Simulation summary

[DFT-r2SCAN] Ti2O (Pnnm): product of resistivity and electron mean free path along the least favourable axis = 56.1 ×10⁻¹⁶ Ω m²
[r2SCAN+rVV10] MnCuBaTe3 (No. 63): product of resistivity and electron mean free path along the least favourable axis = 51.9 ×10⁻¹⁶ Ω m², current spin polarisation P = 79 %
[DFT-r2SCAN] Ru3Co3MgP4 (No. 187): product of resistivity and electron mean free path along the least favourable axis = 21.9 ×10⁻¹⁶ Ω m²
[DFT-r2SCAN] Pd5NbZr6 (No. 71): product of resistivity and electron mean free path along the least favourable axis = 14.2 ×10⁻¹⁶ Ω m²
[DFT-r2SCAN] Ba3ZrRu2O9 (P63/mmc): product of resistivity and electron mean free path along the least favourable axis = 157 ×10⁻¹⁶ Ω m², current spin polarisation P = -95 %
[DFT-r2SCAN] La2Mn2Si2C (C2/m): product of resistivity and electron mean free path along the least favourable axis = 45.0 ×10⁻¹⁶ Ω m²
[DFT-r2SCAN] BiAu5Mn (No. 123): product of resistivity and electron mean free path along the least favourable axis = 17.4 ×10⁻¹⁶ Ω m²
[DFT-r2SCAN] Hf2BSb (P63/mmc): product of resistivity and electron mean free path along the least favourable axis = 15.5 ×10⁻¹⁶ Ω m²